DFT results

Crystal & Case & Theory & Remark & Result \\
\hline
H$_{2}$O$_{2}$ oxidation of the Si-Si bond in SiH$_{3}$-SiH$_{3}$, a cluster model of silicon, in water & 2 extra explicit H2O, [etchant] = 1 M, multistep oxidation pathway & PBE0-D3(BJ)/SMD//B3LYP-D4 & this method missed its lab check & ΔG‡(25 °C, largest rise from reactants or any earlier minimum) 120.4 kJ/mol; per-bond log10 TST rate (rate in s⁻¹) for 1 M etchant at T = 25 °C -8.3 \\
InGaZnO$_{4}$ (amorphous, 6.9 surface OH per nm²) & C atom (in a molecule with no bond to the surface; bonded to H, 2 C and Ru; one of 8 alike) of intact adsorbed Ru(EtCp)2, surface coverage 0.86 nm⁻² & PBEsol ΔSCF on r2SCAN+rVV10 geometries & not checked against measurements; one small patch, and a learned potential made the glass; the surface is metastable, as it has a lower form & core-level C 1s binding-energy shift (relative to C bonded to H, 2 C and Ru in gaseous Ru(EtCp)2, a mean over 8 such atoms) -0.66 eV \\
Hf–N bond cleavage in HfF$_{3}$-NH$_{2}$ (a cluster model of an oxidized hafnium nitride surface) by HF in aqueous solution & 3 added explicit waters, c(etchant) = 1 mol/L, via initial addition of the new group to the metal & ωB97M-V/SMD//B3LYP-D4 & this method missed its lab check; the metal has fewer neighbors than in many solids, so may react far more easily than its film; the metal may hold too few waters; ωB97M-V's barriers on metals are below measured ones & gas-phase electronic term ΔE‡_gas of the Gibbs energy of activation at 25 °C 75.8 kJ/mol; continuum solvation contribution to the Gibbs energy of activation at 25 °C -35.7 kJ/mol; vibrational zero-point term in the activation Gibbs energy at T = 25 °C -0.3 kJ/mol; thermal enthalpy part of the Gibbs energy barrier at 25 °C -1.6 kJ/mol; entropic contribution (−TΔS‡) to the Gibbs free energy of activation at 25 °C 5.0 kJ/mol \\
WOF$_{4}$ + CH$_{3}$CH$_{2}$OH → WO(CH$_{3}$CH$_{2}$O)F$_{3}$ + HF (gas-phase protonolysis) & - & ωB97M-V//ωB97X-D3(BJ) & - & Eckart transmission coefficient for the highest-energy transition state at 100 °C 1; Eckart transmission coefficient for the highest-energy transition state at 200 °C 1; Eckart transmission coefficient for the highest-energy transition state at 300 °C 1; Eckart transmission coefficient for the highest-energy transition state at 400 °C 1 \\